First-principles data

Q: What does r2SCAN+rVV10 give for SiMe4 adsorbed on amorphous SiO2 with 4.1 OH per nm² (molecular adsorbate, areal density 0.69 nm⁻²) (remark: this method missed its lab check; one small patch, and a learned potential made the glass; the surface is metastable, as it has a lower form)?
A: The adsorption energy (negative if bound) is -0.63 eV.